According to PBE+D3(BJ)+SOC, rhombohedral AuGaSeTe (No. 160) has a density of states within about 0.2 eV of the Fermi energy of 0.192 states/eV per atom and a mean carrier speed at the Fermi energy of 3.607 10⁵ m/s. According to LDA, tetragonal CoZrP$_{2}$ (No. 129) (+1% uniaxial strain along [001]) has a density of states within about 0.2 eV of the Fermi energy of 0.628 states/eV per atom. At the PBEsol level, tetragonal Au$_{2}$InSn (No. 99) (at 4 GPa) shows a density of states within about 0.2 eV of the Fermi energy of 0.327 states/eV per atom and a mean carrier speed at the Fermi energy of 10.24 10⁵ m/s. At the PBEsol level, trigonal TiSnTe$_{4}$ (No. 156) shows a density of states within about 0.2 eV of the Fermi energy of 0.595 states/eV per atom. According to PBEsol, rhombohedral LiAc$_{4}$HgGe$_{2}$ (No. 166) has a density of states within about 0.2 eV of the Fermi energy of 0.913 states/eV per atom. At the PBE level, orthorhombic HfWSiPd (No. 47) (at 5 GPa) shows a density of states within about 0.2 eV of the Fermi energy of 0.543 states/eV per atom. According to RPBE, monoclinic TaWMo$_{2}$ (No. 10) (-1% biaxial strain in the (001) plane) has a density of states within about 0.2 eV of the Fermi energy of 0.423 states/eV per atom, a mean carrier speed at the Fermi energy of 7.276 10⁵ m/s, an E$_{strained}$ − E$_{unstrained}$ of 4.180 meV per atom and an average in-plane stress (σ$_{xx}$ + σ$_{yy}$)/2 (tensile > 0) of -4.086 GPa. According to r2SCAN+rVV10, tetragonal ZnCdSe$_{2}$ (No. 99) has a density of states within about 0.2 eV of the Fermi energy of 0.320 states/eV per atom and a mean carrier speed at the Fermi energy of 4.677 10⁵ m/s. At the PBE level, cubic vanadium monophosphide (No. 225) (remark: doubtful) shows a density of states within about 0.2 eV of the Fermi energy of 1.107 states/eV per atom and a mean carrier speed at the Fermi energy of 3.981 10⁵ m/s. At the rSCAN level, cubic europium titanium oxide (No. 221) (remark: doubtful) shows a density of states within about 0.2 eV of the Fermi energy of 0.657 states/eV per atom and a spin polarization near E$_{F}$ of 73.65 %. At the RPBE level, hexagonal CoCuAl$_{6}$ (No. 187) shows a density of states within about 0.2 eV of the Fermi energy of 0.426 states/eV per atom. At the rSCAN level, Hf6NiSb2 (P-62m) (+1% biaxial strain in the (0001) plane, other dimensions held) shows a density of states within about 0.2 eV of the Fermi energy of 0.511 states/eV per atom. At the PBE level, monoclinic PtNi$_{3}$Si$_{4}$ (No. 6) (+2.4% biaxial strain in the (010) plane, other dimensions held) shows a density of states within about 0.2 eV of the Fermi energy of 0.314 states/eV per atom and an average in-plane stress (σ$_{xx}$ + σ$_{yy}$)/2 (tensile > 0) of 7.858 GPa. At the r2SCAN+rVV10 level, Zr$_{2}$InC MAX phase (-3% biaxial strain in the (0001) plane) shows a density of states within about 0.2 eV of the Fermi energy of 0.274 states/eV per atom. According to PBEsol, Ti2P4S (P-6m2) has a density of states within about 0.2 eV of the Fermi energy of 0.680 states/eV per atom. At the PBE level, rhombohedral Fe$_{3}$PtNi$_{3}$ (No. 160) (+1.2% biaxial strain in the (0001) plane) shows a density of states within about 0.2 eV of the Fermi energy of 1.015 states/eV per atom, a spin polarization near E$_{F}$ of -66.55 %, a largest atomic spin magnetic moment of 2.797 μB and an average in-plane stress (σ$_{xx}$ + σ$_{yy}$)/2 (tensile > 0) of 3.872 GPa.